First-principles data

| crystal | symmetry | functional | shear elastic modulus [GPa] | Young's modulus (Y) [GPa] | Poisson's ratio σ | ρ_calc [g cm⁻³] | bulk modulus −V(∂P/∂V) [GPa] | elastic anisotropy (universal index) | measured |
|---|---|---|---|---|---|---|---|---|---|
| C6H7N3OS | P-1 | r2SCAN+rVV10 | 8.8 | 23.0 | 0.30 | 1.68 | 13.9 | 12 | - |
| calcium hafnium platinum phosphide Ca₂HfPt₇P₃ | I4̄m2 | DFT-r2SCAN | 56.6 | 152 | 0.35 | 12.8 | 164 | 0.03 | - |
| mercury zinc nickel fluoride HgZnNiF₆ | P3̄1c | r2SCAN+U | 23.0 | 63.7 | 0.38 | 6.21 | 85.9 | 0.64 | - |
| Cr-Fe-Pd compound Cr₃FePd₁₂ | P4/mmm | DFT-r2SCAN | 60.9 | 163 | 0.34 | 10.5 | 171 | 1.4 | - |
| zirconium nickel palladium arsenide Zr₃NiPd₃As₄ | Pm | DFT-r2SCAN | 59.2 | 155 | 0.31 | 8.12 | 135 | 0.17 | - |
| Mg3N2 | Ia-3 | DFT-r2SCAN | 85.6 | 207 | 0.21 | 2.74 | 119 | 0.07 | density = 2.71 g/cm³ (cubic, 298 K) |
| potassium boride KB₆ | Pm3̄m | DFT-r2SCAN | 113 | 267 | 0.18 | 2.31 | 139 | 0.55 | density = 2.29 g/cm³ (CaB6 type, cubic, liquid displacement) |
| Mg2Pt2Ge | C2/c | DFT-r2SCAN | 35.7 | 95.5 | 0.34 | 9.73 | 91.6 | 1.4 | - |
| As1 Hg1 S3 Tl1 | Cmce | r2SCAN+rVV10 | 11.7 | 30.8 | 0.32 | 6.36 | 28.3 | 0.57 | As1 Hg1 S3 Tl1 (christite, P21/c): density = 6.37 g/cm³ (X-ray cell) |
| S1 Te1 Ti1 | P3m1 | r2SCAN+rVV10 | 21.6 | 53.3 | 0.23 | 4.90 | 28.8 | 2.5 | - |
| Y2MgAu4Si3 | P-4m2 | DFT-r2SCAN | 46.7 | 123 | 0.32 | 9.39 | 114 | 0.10 | - |
| As1 Co2 P1 | Pmn2₁ | DFT-r2SCAN | 99.5 | 252 | 0.27 | 7.59 | 179 | 0.12 | - |
| Mg3MnCo2 | Fd-3m | DFT-r2SCAN | 45.2 | 108 | 0.19 | 4.27 | 58.1 | 0.03 | - |
| gallium vanadium oxide Ga₂V₂O₇ | C2/c | r2SCAN+U | 52.2 | 138 | 0.32 | 4.48 | 125 | 0.57 | - |
| Y2In3 | Fdd2 | DFT-r2SCAN | 34.4 | 87.7 | 0.27 | 6.63 | 64.5 | 0.21 | - |
| bismuth nickel oxide BiNi₂O₄ | Fd3̄m | r2SCAN+U | 30.6 | 86.4 | 0.41 | 7.67 | 158 | 0.31 | - |